formula & space group & method & result & observed \\
\hline
BeMn2N3 & I-4m2 & r²SCAN+rVV10 & density 4.70 g/cm^3; decomposition energy (negative if stable) 232 meV atom⁻¹; cohesion energy 4.76 eV atom⁻¹; density of states at the Fermi level 0.48 per eV per atom & - \\
WO₃ & #140 & r2SCAN & density 7.22 g/cm^3; decomposition energy (negative if stable) 37 meV atom⁻¹ & WO3 (P21/c): density = 7.16 g/cm³ (specific gravity) \\
Tc₂N & #194 & r2SCAN & density 10.43 g/cm^3; decomposition energy (negative if stable) -27 meV atom⁻¹; cohesion energy 5.98 eV atom⁻¹; density of states at the Fermi level 0.46 per eV per atom & - \\
elpasolite Cs₂NaLaF₆ & - & r2SCAN & density 4.54 g/cm^3; decomposition energy (negative if stable) 21 meV atom⁻¹; cohesion energy 4.70 eV atom⁻¹ & - \\
TcF4 & Fdd2 & r2SCAN & density 4.33 g/cm^3; decomposition energy (negative if stable) -153 meV atom⁻¹; cohesion energy 4.33 eV atom⁻¹ & - \\
Co₄I₃Br₉ & #155 & r2SCAN & density 4.14 g/cm^3; decomposition energy (negative if stable) 102 meV atom⁻¹; cohesion energy 2.55 eV atom⁻¹ & - \\
Zr₆FeSb & #225 & PBE & density 7.12 g/cm^3; decomposition energy (negative if stable) 155 meV atom⁻¹; cohesion energy 5.77 eV atom⁻¹; density of states at the Fermi level 0.98 per eV per atom & - \\
211 MAX phase V₂AlC & - & r2SCAN & density 4.95 g/cm^3; decomposition energy (negative if stable) -43 meV atom⁻¹; cohesion energy 5.73 eV atom⁻¹; density of states at the Fermi level 0.59 per eV per atom & density = 4.81 g/cm³ (polycrystal) \\
MoTcRuZn & P4/nmm & r2SCAN & density 10.52 g/cm^3; decomposition energy (negative if stable) 63 meV atom⁻¹; cohesion energy 4.94 eV atom⁻¹; density of states at the Fermi level 0.85 per eV per atom & - \\
Ba₂CuPdO₄ & #51 & r²SCAN+rVV10 & density 6.31 g/cm^3; decomposition energy (negative if stable) 46 meV atom⁻¹; cohesion energy 4.90 eV atom⁻¹ & - \\
zinc-blende BePo & - & r²SCAN+rVV10 & density 7.24 g/cm^3; decomposition energy (negative if stable) -105 meV atom⁻¹; cohesion energy 3.28 eV atom⁻¹ & density = 7.3 g/cm³ (sphalerite) \\
CdNi₂O₄ & #141 & r²SCAN+U & density 6.35 g/cm^3; decomposition energy (negative if stable) 20 meV atom⁻¹ & - \\
hexagonal Y(OH)3 & P63/m & r2SCAN & density 3.85 g/cm^3; decomposition energy (negative if stable) -19 meV atom⁻¹; cohesion energy 4.91 eV atom⁻¹ & density = 3.81 g/cm³ (hexagonal) \\
ScCo₃B₂ & #191 & PBE & density 6.58 g/cm^3; decomposition energy (negative if stable) -34 meV atom⁻¹; cohesion energy 5.83 eV atom⁻¹; density of states at the Fermi level 0.49 per eV per atom & - \\
K₂S₃O₁₀ & #5 & PBE & density 1.88 g/cm^3; cohesion energy 4.31 eV atom⁻¹ & - \\
W2Fe3Ni & P63/mmc & PBE & density 13.30 g/cm^3; decomposition energy (negative if stable) 27 meV atom⁻¹; cohesion energy 6.07 eV atom⁻¹; density of states at the Fermi level 0.81 per eV per atom & - \\
defect chalcopyrite CoGa₂S₄ & - & r2SCAN & density 3.75 g/cm^3; decomposition energy (negative if stable) -27 meV atom⁻¹; cohesion energy 3.92 eV atom⁻¹ & - \\
WAlB & Cmcm & r2SCAN & density 10.64 g/cm^3; decomposition energy (negative if stable) -35 meV atom⁻¹; cohesion energy 6.24 eV atom⁻¹; density of states at the Fermi level 0.19 per eV per atom & - \\
double perovskite Ca₂MgWO₆ & - & PBE & density 5.37 g/cm^3; decomposition energy (negative if stable) -15 meV atom⁻¹; cohesion energy 6.00 eV atom⁻¹ & - \\
AgPtF6 & Cmcm & r2SCAN & density 6.10 g/cm^3; cohesion energy 3.17 eV atom⁻¹ & - \\
CaIrF₆ & #148 & r2SCAN & density 4.81 g/cm^3; decomposition energy (negative if stable) -63 meV atom⁻¹; cohesion energy 4.45 eV atom⁻¹ & - \\
Fe₁₃Ge₃ & #221 & r2SCAN & density 8.14 g/cm^3; cohesion energy 4.55 eV atom⁻¹; density of states at the Fermi level 0.65 per eV per atom & - \\
orthorhombic ZnSiN₂ & - & r²SCAN+rVV10 & density 4.94 g/cm^3; decomposition energy (negative if stable) -212 meV atom⁻¹; cohesion energy 5.05 eV atom⁻¹ & - \\
Sc₂CoNi₃Sn₂ & #224 & PBEsol & density 8.00 g/cm^3; density of states at the Fermi level 0.48 per eV per atom & - \\